Computed values

compound, space group, system, theory, remark, surface energy [J/m2]
Hg7Ge5F18, P321, (10-10) surface, r²SCAN+D4, perhaps lowered by a distortion, 0.20